Computed values

| compound | symmetry | functional | formation energy [eV per atom] |
|---|---|---|---|
| trigonal ThCCl | P-3m1 | r2SCAN+rVV10 | -1.21 |